Crystal  Space group  Theory  Interband ε2 at 0.5 eV  Interband ε2 at 0.75 eV  Interband ε2 at 1 eV  Interband ε2 at 1.25 eV  Interband ε2 at 1.5 eV  Interband ε2 at 2 eV
TiNi5Si  P4/mmm  r2SCAN  15  20  30  47  47  41